* Ti3S4Se2 (Cm): vdW-DF-cx density of states within about 0.2 eV of the Fermi energy 0.206 states/eV per atom
* In4AlPAs4 (No. 44): SOGGA11 polycrystalline transverse sound velocity 2.071 km s⁻¹, elastic Debye temperature θD 230.7 K